DFT results

Hf3TaSe7Te (#156) by rev-vdW-DF2 → cell volume per atom 25 Å^3/atom
Ce2HfO6 (#164), -1% strain applied along the [0001] axis by B3LYP → computed minimum direct energy gap 3.462 eV